DFT results

Crystal  Symmetry  Functional  Electron effective mass mn* (density of states) [m₀]  Effective density of states in the conduction band at room temperature [cm⁻³]  Energy separation to the next conduction band [eV]  mh* [m₀]  Hole DOS mass mdh [m₀]  Effective density of states in the valence band at room temperature [cm⁻³]
C7H7NO3S  P-1, no. 2  r²SCAN+rVV10  6.6  4.3e+20  0.01  5.3  7.2  4.9e+20